r²SCAN+rVV10 predicts that Ce-doped antipolar orthorhombic Pbca HfO$_{2}$ with 12.5% of the cation sites occupied by Ce (clamped to the polar phase's (111) plane at -2% biaxial strain, in its own lowest orientation, one quasi-random Hf28Ce4O64 cell) has an effective coordination number of Ce of 6.8, a mean bond length of Ce of 2.253 Å, an effective coordination number of Hf of 6.8, a mean bond length of Hf of 2.126 Å, an effective coordination number of O of 3.4 and a mean bond length of O of 2.136 Å.